DFT results

Task: estimate the r2SCAN+rVV10 result for the reaction MoO2Cl2 → MoO2Cl* + Cl* at a full inhibitor layer of butanoic acid (bound by nPrCOOH → C4H7O2* + ½ H2; 5.6 per nm²) on clean TiN (100) facet (1.78 nm² surface unit cell) (remark: not checked against measurements; from a constrained structure, not a true saddle; its electronic state is in doubt).
Answer: ΔE_TS (vs. separated reactants) 2.36 eV and transition-state destabilization by the inhibitor (positive if raised), inhibited minus uninhibited surface at their respective best sites 6.31 eV

Task: estimate the r2SCAN+rVV10 result for the reaction Co(CO)3(NO) → Co(CO)2(NO)* + CO* at a full inhibitor layer of butanethiol (bound by BuSH → C4H9S* + ½ H2; 6.1 per nm²), less one molecule per cell, on clean (111) facet of Cu (1.48 nm² surface unit cell) (remark: not checked against measurements; the inhibitors move aside, over an unknown barrier; the top may be a constrained point on the way into the layer).
Answer: ΔE_TS (vs. separated reactants) 0.89 eV and transition-state destabilization by the inhibitor (positive if raised), inhibited minus uninhibited surface at their respective best sites 1.79 eV